DFT results

Compound & Space group & Functional & Calculated E$_{g}$ [eV] \\
\hline
C$_{20}$H$_{8}$F$_{12}$N$_{2}$O$_{8}$Ru$_{2}$ & P$\bar{1}$, #2 & HSE & 1.72 \\